DFT results

r2SCAN meta-GGA gives MgRh6Cu (space group C2/m) a volume per atom of 13.7 A^3/atom.
r2SCAN meta-GGA predicts that Hf3BSe3 (space group #11) has a volume per atom of 20.1 A^3/atom.
r2SCAN meta-GGA gives Mg2CrV3S8 (space group #166) a volume per atom of 19.1 A^3/atom.
r2SCAN meta-GGA predicts that CaMgGa2 (space group #225) has a volume per atom of 21.1 A^3/atom.